First-principles data

ordered Mg₀.₅Hg₀.₅S(11-20) (space group R3m), 4.1 Å film | PBEsol+D3(BJ) | surface energy: 0.6 J/m2
Ge3Si2C (space group P3m1), neutral Si-on-C antisite, 24-atom cell | r2SCAN | density of states within about 0.4 eV of the Fermi level: 0.091 states/eV per atom
W₂CSi (space group P-6m2) | PET-MAD-S 1.6 (machine-learned potential) | lowest optical phonon at the zone centre (negative if imaginary): 139.7 cm⁻¹
Al2TeSe (space group R3m), sheet, 1 layer | PBE+D3(BJ) | cleavage energy: 0.3 J/m2